According to PBE, a (001) film of TiO2 (about 9 Å thick, with S for the outermost O) has an E_vac − E_CBM of 5.46 eV.